{"compound": "WS2", "system": "isolated sheet", "method": "r²SCAN", "computed band gap [eV]": 1.91}
{"compound": "wurtzite AlP", "space_group": "P63mc", "system": "-3.6% biaxial strain in the (11-20) plane, other dimensions held", "method": "GFN1-xTB (tight binding)", "lowest zone-center optical phonon frequency (negative if imaginary) [cm⁻¹]": 79.75}
{"compound": "cubic Rb4CrS4", "space_group": "P-43m", "method": "PET-OMat-S (machine-learned potential)", "formation energy per atom [eV per atom]": -0.95}
{"compound": "monoclinic HfWMo2N4", "space_group": "P2/m", "system": "at p = 2 GPa", "method": "PET-MAD-S 1.6 (machine-learned potential)", "atomic volume [A^3/atom]": 10.4}
{"compound": "tetragonal PbHfO2S", "space_group": "P4/mmm", "system": "at p = 5 GPa", "method": "PET-OMAD-S (machine-learned potential)", "atomic volume [A^3/atom]": 16.4}
{"compound": "trigonal NbSi4C5", "space_group": "P3m1", "method": "PET-MAD-S 1.6 (machine-learned potential)", "remark": "doubtful: the cell is unstable against strain in DFT", "compression modulus [GPa]": 205}
{"compound": "tetragonal ScGa2AlN4", "space_group": "P-42m", "method": "PBEsol", "hole conductivity effective mass (directional harmonic mean) [mₑ]": 1.633}
{"compound": "Cd5Zn3SSe7", "space_group": "R3m", "method": "PBEsol", "hole conductivity effective mass (directional harmonic mean) [mₑ]": 0.223}
{"compound": "AlGaP2Se8", "space_group": "C2", "method": "MACE-MPA-0+D3(BJ) (machine-learned potential)", "remark": "without LO-TO splitting", "highest phonon wavenumber at q = 0 (without LO–TO splitting) [cm⁻¹]": 396}
{"compound": "monoclinic CdMnTe2", "space_group": "Cm", "method": "SevenNet-0+D3(BJ) (machine-learned potential)", "atomic volume [A^3/atom]": 32.4}
{"compound": "W3Ta", "space_group": "P2/m", "method": "PBE", "average DOS within approximately ±0.2 eV of the Fermi level [states/eV per atom]": 0.351, "mean Fermi speed [10⁵ m/s]": 7.527, "G_Hill [GPa]": 126.3, "Young's modulus (Voigt–Reuss–Hill average) [GPa]": 329.1, "Drude plasma energy ħω_p averaged over directions [eV]": 6.379, "orientation-averaged ρλ product [10⁻¹⁶ Ω m²]": 10.81}
{"compound": "cubic perovskite CsPbBr3", "system": "+3% [110] uniaxial strain, lateral dimensions fixed", "method": "PBEsol", "energy relative to the unstrained structure [meV atom⁻¹]": 3.400, "uniaxial tensile stress (negative in compression) [GPa]": 0.915}
{"compound": "tetragonal SnSi6C7", "space_group": "I-4m2", "method": "PET-OMat-S (machine-learned potential)", "remark": "without LO-TO splitting", "highest phonon wavenumber at q = 0 (without LO–TO splitting) [cm⁻¹]": 885}
{"compound": "monoclinic Zr4SSe5Te2", "space_group": "Pm", "method": "MACE-MPA-0 (machine-learned potential)", "remark": "doubtful: it includes the strain energy of another functional's geometry", "formation energy per atom [eV per atom]": -1.14}
{"compound": "CeOS", "space_group": "F-43m", "method": "PBE+D3(BJ)", "remark": "doubtful", "me* [mₑ]": 2.92}
{"compound": "rhombohedral MoSiC2", "space_group": "R3m", "method": "PET-MAD-S 1.6 (machine-learned potential)", "G_Hill [GPa]": 108.5, "Young's modulus (Voigt–Reuss–Hill average) [GPa]": 278.3, "C11 [GPa]": 387.8, "C12 [GPa]": 127.0, "C13 [GPa]": 115.0, "C33 [GPa]": 435.1}
{"compound": "monoclinic CdPTe3", "space_group": "C2/m", "method": "PBE+D3(BJ)", "lowest zone-center optical phonon frequency (negative if imaginary) [cm⁻¹]": -33.97}
{"compound": "gamma-Sn3N4", "method": "PBEsol", "remark": "doubtful", "hole conductivity effective mass (directional harmonic mean) [mₑ]": 0.795}
{"compound": "monoclinic Bi4S3Te3", "space_group": "C2/m", "system": "at p = 3 GPa", "method": "r2SCAN+D3(BJ)", "lattice parameter a [Å]": 19.95, "unit-cell parameter b [Å]": 4.131, "cell length c [Å]": 7.040, "D_calc [g/cm3]": 7.552, "average nearest-neighbor distance [Å]": 2.829, "mean distance between the Bi site and its first-shell neighbors [Å]": 2.904}
{"compound": "tetragonal SnMgO2", "space_group": "P4mm", "method": "PBE+D3(BJ)", "formation energy per atom [eV per atom]": -1.78}
{"compound": "α-quartz GeO2", "method": "PBEsol", "remark": "doubtful", "average nearest-neighbor distance [Å]": 1.769}
{"compound": "ε-TiH2", "method": "r²SCAN", "lowest zone-center optical phonon frequency (negative if imaginary) [cm⁻¹]": 1080}
{"compound": "tetragonal CdMg3O4", "space_group": "P-4m2", "method": "PET-OMat-S (machine-learned potential)", "atomic volume [A^3/atom]": 13.3}
{"compound": "Ba2TiSnO6", "space_group": "Fm-3m", "method": "LDA", "atomic volume [A^3/atom]": 12.9}
{"compound": "ZrF", "space_group": "Fm-3m", "system": "at 10 GPa", "method": "LDA", "atomic volume [A^3/atom]": 12.7}
{"compound": "cubic NiNbMo2", "space_group": "Fm-3m", "system": "at the lattice parameters of TiNbMo2", "method": "PBEsol", "Fermi-level density of states [states/eV per atom]": 1.780}
{"compound": "monoclinic ZrGe2SiO8", "space_group": "C2", "method": "PBEsol", "computed min. direct gap [eV]": 4.436}
{"compound": "orthorhombic HfRuTiN3", "space_group": "Imm2", "method": "PBEsol", "atomic volume [A^3/atom]": 10.6}
{"compound": "CaAl2Si2", "space_group": "P-3m1", "system": "on the lattice of SrAl2Si2", "method": "r²SCAN", "average nearest-neighbor distance [Å]": 2.658, "Ca-site bond length averaged over the 6 nearest neighbours [Å]": 3.154}
{"compound": "InBiPI", "system": "isolated sheet", "method": "HSE06", "remark": "doubtful: the gap is so narrow that the bands may be crossed or inverted", "computed band gap [eV]": 0.06}
{"compound": "monoclinic W3Mo2", "space_group": "C2/m", "system": "under biaxial strain of +2% in the (010) plane", "method": "PBEsol", "average DOS within approximately ±0.2 eV of the Fermi level [states/eV per atom]": 0.531}
{"compound": "tetragonal Pb2HfSnO6", "space_group": "P4/m", "method": "SevenNet-0 (machine-learned potential)", "compression modulus [GPa]": 157}